MgScTi3V3N8 (Cm, monoclinic), double counting: fixed, bands: r2scan, kelvin: 600 | r2SCAN+DMFT at 600 K with a fixed double counting, paramagnetic | energy gap from paramagnetic DMFT 0.0 eV | largest long-lived local moment of the paramagnet along a single axis from dynamical mean-field theory 0.93 μ_B | largest DMFT instantaneous on-site magnetic moment (z component) 1.95 μ_B
FeCo3Ni2 (P-62m, hexagonal), double counting: fixed, bands: r2scan, kelvin: 600 | r2SCAN+DMFT at 600 K with a fixed double counting, paramagnetic | energy gap from paramagnetic DMFT 0.0 eV | largest long-lived local moment of the paramagnet along a single axis from dynamical mean-field theory 2.10 μ_B | largest DMFT instantaneous on-site magnetic moment (z component) 2.50 μ_B
W3CrPt8 (Pmmm, orthorhombic), double counting: fixed, bands: r2scan, kelvin: 600 | r2SCAN+DMFT at 600 K with a fixed double counting, paramagnetic | energy gap from paramagnetic DMFT 0.0 eV | long-lived local magnetic moment (DMFT) 2.75 μ_B | instantaneous local moment from dynamical mean-field theory 3.22 μ_B
V12Al3C8 (P63/mcm, hexagonal) | r2SCAN+DMFT at 600 K with a fixed double counting, paramagnetic | energy gap from paramagnetic DMFT 0.0 eV | effective mass enhancement from dynamical mean-field theory 1.19 | Sommerfeld constant per formula unit calculated within DMFT 29.0 mJ/(mol K²) | largest DMFT instantaneous on-site magnetic moment (z component) 1.77 μ_B | largest long-lived local moment of the paramagnet along a single axis from dynamical mean-field theory 0.10 μ_B
ZrTi5V2Mn4C2 (I-4m2, tetragonal), double counting: fixed, bands: pbesol, kelvin: 600 | PBEsol+DMFT at 600 K with a fixed double counting, paramagnetic | energy gap from paramagnetic DMFT 0.0 eV | effective mass enhancement from dynamical mean-field theory 1.67 | Sommerfeld constant per formula unit calculated within DMFT 68.3 mJ/(mol K²) | largest long-lived local moment of the paramagnet along a single axis from dynamical mean-field theory 1.04 μ_B | largest DMFT instantaneous on-site magnetic moment (z component) 2.36 μ_B
ZrNb2C2 (Immm, orthorhombic) | PBEsol+DMFT at 600 K with a fixed double counting, paramagnetic | energy gap from paramagnetic DMFT 0.0 eV | effective mass enhancement from dynamical mean-field theory 1.06 | Sommerfeld constant per formula unit calculated within DMFT 3.8 mJ/(mol K²) | largest DMFT instantaneous on-site magnetic moment (z component) 1.67 μ_B | largest long-lived local moment of the paramagnet along a single axis from dynamical mean-field theory 0.03 μ_B
Sr3Fe2B4C4AsP (Pcca) | PBEsol+DMFT at 600 K with a fixed double counting, paramagnetic | energy gap from paramagnetic DMFT 0.0 eV | effective mass enhancement from dynamical mean-field theory 2.43 | Sommerfeld constant per formula unit calculated within DMFT 22.3 mJ/(mol K²) | largest DMFT instantaneous on-site magnetic moment (z component) 2.18 μ_B | largest long-lived local moment of the paramagnet along a single axis from dynamical mean-field theory 1.31 μ_B
V16Fe32Al15Si (Im-3m, cubic), double counting: fixed, bands: r2scan, kelvin: 600 | r2SCAN+DMFT at 600 K with a fixed double counting, paramagnetic | energy gap from paramagnetic DMFT 0.0 eV